Q: What does r²SCAN give for Sn on the Zn site (Sn_{Zn}) (site 1 of 3) in orthorhombic Ca2Zn4InGa3 (#21) (1 in 12)?
A: The density of states N(E) averaged over approximately E_F ± 0.4 eV is 0.283 states/eV per atom.